GGA-PBE predicts that sodium telluride (Na2Te) [Pnma] has a theoretical minimum direct band gap of 1.613 eV.

PBE+D3(BJ) gives a sheet of CuI [P3m1] (1 layer) a theoretical minimum direct band gap of 2.082 eV. Measurements on bulk CuI (F-43m) find a band gap of 2.94 eV (300 K, direct).

PBEsol+D3(BJ) gives a 2D sheet of Al2SSe [P3m1] (thickness of 4 layers) a theoretical minimum direct band gap of 2.306 eV.

HSE03 predicts that a 2D sheet of BiCaFS2 [P4/nmm] (thickness of 2 layers) has a theoretical minimum direct band gap of 0.805 eV.

HSE06@PBE predicts that a sheet of InGaSe2 [P-3m1] (3 layers) has a theoretical minimum direct band gap of 1.508 eV.

HSE predicts that hexagonal diamond Si [P63/mmc] has a theoretical minimum direct band gap of 1.735 eV. As measured, Si (Fd-3m) has a smallest direct gap of 3.48 eV.

GGA-PBE gives a (110)-oriented surface of cesium hexafluoronickelate(IV) (Cs2NiF6) [Fm-3m] (9.4-Å-thick slab) a theoretical minimum direct band gap of 1.375 eV.

r²SCAN gives Sc2GaAl3N6 [C2/m] a theoretical minimum direct band gap of 2.248 eV.